compound  space group  functional  result
Cs<sub>3</sub>Ga<sub>3</sub>As<sub>4</sub>O<sub>12</sub>  P-43m, #215  hybrid DFT (HSE06)  computed band gap 4.50 eV
La2MoO6  I-42m  DFT (r2SCAN)  electronic permittivity 3.89
double perovskite La<sub>2</sub>MgTiO<sub>6</sub>  -  r2SCAN, of the electrons alone, at long wavelengths  refractive index 2.193; birefringence 0.032
LiAcSbH  P3m1, #156  DFT (r2SCAN)  computed least direct gap 1.76 eV